First-principles data

| crystal | symmetry | functional | result | experiment |
|---|---|---|---|---|
| LiNbP2 | No. 166 | DFT-PBEsol | density 4.130 g/cm³; mean distance to the nearest neighbour 2.534 Å; lattice constant a 3.350 Å; lattice constant c 20.08 Å; mean distance from the Li site to its 12 nearest neighbours 2.978 Å | - |
| YScAlN3 | No. 44 | DFT (r2SCAN) | density 4.839 g/cm³; mean distance to the nearest neighbour 2.156 Å; lattice constant a 3.149 Å; lattice constant b 4.658 Å; lattice constant c 9.491 Å; mean distance from the Al site to its 6 nearest neighbours 2.195 Å | - |
| Ag3Cu5O4 | No. 5 | DFT (r2SCAN) | density 6.610 g/cm³; mean distance to the nearest neighbour 1.897 Å; lattice constant a 5.918 Å; lattice constant b 6.641 Å; lattice constant c 9.036 Å; β of the conventional cell 93.76 ° | - |
| cubic perovskite PbSnO3 | - | DFT (LDA) | density 9.436 g/cm³; mean distance to the nearest neighbour 2.186 Å; lattice constant a 4.037 Å; mean distance from the Pb site to its 12 nearest neighbours 2.855 Å | PbSnO3 (phase not stated): density 8.1 g/cm³ |
| HfCl3 | No. 162 | PBE+D3(BJ) | density 5.037 g/cm³; mean distance to the nearest neighbour 2.507 Å; lattice constant a 5.993 Å; lattice constant c 6.038 Å; mean distance from the Hf site to its 6 nearest neighbours 2.507 Å | - |
| TaSe4 | No. 124 | DFT (r2SCAN) | density 7.199 g/cm³; mean distance to the nearest neighbour 2.576 Å; lattice constant a 5.969 Å; lattice constant c 6.434 Å; mean distance from the Se site to its 5 nearest neighbours 2.796 Å | - |
| MoSSe | P63mc | PBE+D3(BJ) | density 6.234 g/cm³; mean distance to the nearest neighbour 2.443 Å | - |
| ordered Nb0.5Ta0.5WSe4 | No. 156 | PBE+D3(BJ) | density 8.566 g/cm³; mean distance to the nearest neighbour 2.565 Å; lattice constant a 3.351 Å; lattice constant c 25.39 Å; mean distance from the Ta site to its 6 nearest neighbours 2.581 Å | - |